Simulation summary

Task: estimate the optB88-vdW result for VRh6In [P4/mmm] (remark: doubtful: it includes the strain energy of another functional's geometry).
Answer: ΔHf -0.3 eV/atom

Task: estimate the r²SCAN result for HfNbSi2C4 [P3m1].
Answer: ΔHf -0.1 eV/atom

Task: estimate the LAK result for PbSn4CdSe6 [P2/m] (remark: doubtful: it includes the strain energy of another functional's geometry).
Answer: ΔHf -0.4 eV/atom

Q: What does r²SCAN give for HfSTe [P2/m] (remark: doubtful: it includes the strain energy of another functional's geometry)?
A: The ΔHf is -1.4 eV/atom.

Q: What does SevenNet-l3i5 (machine-learned potential) give for Sc3TiSn2N2 [P3m1]?
A: The ΔHf is -1.3 eV/atom.

Q: What does MACE-MPA-0 (machine-learned potential) give for GeSn2S3Se3 [R3] (remark: doubtful: it includes the strain energy of another functional's geometry)?
A: The ΔHf is -0.3 eV/atom.

Q: What does GGA-PBEsol give for Ba4Ga3Si [Pmm2]?
A: The ΔHf is -0.4 eV/atom.

Task: estimate the BLYP result for TaNb2W4Mo [R-3m] (remark: doubtful: it includes the strain energy of another functional's geometry).
Answer: ΔHf 0.0 eV/atom

Task: estimate the mBEEF result for PbHg2Te3 [P-3m1].
Answer: ΔHf -0.1 eV/atom

Q: What does MACE-MPA-0 (machine-learned potential) give for Ir2NiCu2Al5 [Cm]?
A: The ΔHf is -0.5 eV/atom.

Q: What does r²SCAN+D3(BJ) give for C24H12Cl6 [P-1] (remark: doubtful: the cell isn't fully relaxed)?
A: The ΔHf is 0.0 eV/atom.

Task: estimate the DFT-LDA result for Ag5In2 [Cccm] (remark: doubtful: it includes the strain energy of another functional's geometry).
Answer: ΔHf 0.0 eV/atom